Computed values

According to r2SCAN, fcc rhodium (110) surface with one adsorbed fluorine atom per cell (surface area per cell: 123 Å²) has a mean Rh-F bond length between added atoms and substrate of 2.11 angstrom.